Within HSE06 + spin-orbit coupling, holes in MgZnPtO4 [Imma] is found to have a S (600 K, doping 1e+18 cm⁻³) of 669 μV K⁻¹, a S (600 K, doping 1e+19 cm⁻³) of 471 μV K⁻¹, a S (600 K, doping 1e+20 cm⁻³) of 276 μV K⁻¹ and a S (600 K, doping 1e+21 cm⁻³) of 109 μV K⁻¹.
Within HSE06 hybrid DFT, Ba4 Ga6 O12 S1 [I-43m, cubic] is found to have a high-frequency dielectric constant of 2.89, an optical index n of 1.70, a birefringence magnitude of 0.000, a R (below Eg) of 0.067 and an electronic polarizability of 42.4 Å³ per formula unit.